DFT results

| Crystal | Symmetry | Case | Method | Result |
|---|---|---|---|---|
| K2Cu2SnTe4 | Ibam | (001) surface | r2SCAN+rVV10 | γ_surf 0.32 J m⁻² |
| Ti3NiC (titanium nickel carbide) | Cmcm | - | r2SCAN meta-GGA | theoretical density 5.41 g/cm3; formation energy ΔE_cp relative to the most competing phases 19 meV per atom; cohesive energy 5.85 eV per atom; DOS at E_F 0.66 per eV per atom |
| Sc2Se4Zn spinel | - | - | an optimally tuned hybrid (PBE-based) | optimally tuned short-range exact-exchange fraction 34.7 %; Wannier function spread (tuning orbital) 2.48 Å² |
| Cs2S3Si | C2/m | - | HSE06 with spin-orbit coupling | theoretical energy gap 4.04 eV |